DFT results

NaAgGa₂S₄ in I4̄, #82
functional: r²SCAN
formation energy from the elements: -0.9 eV atom⁻¹

Ga₃Al₃TeSe₂S₃ in P31m, #157, (0001) plane strained biaxially by -2%
functional: r2SCAN+D3(BJ)
length of lattice vector a: 6.320 angstrom
lattice constant c: 8.195 angstrom
density ρ: 3.936 g/cm3
⟨dNN⟩: 2.385 angstrom
shortest Al–neighbor distance in the first coordination shell: 2.325 angstrom
first-shell Al bond distance (max.): 2.472 angstrom

Pt₃Ni₂Au in P4/mmm, #123
functional: vdW-DF-C09
remark: doubtful: it includes the strain energy of another functional's geometry
formation energy from the elements: 0.0 eV atom⁻¹

pyrite-type ZnSe2 in Pa-3
functional: r²SCAN
formation energy from the elements: -0.4 eV atom⁻¹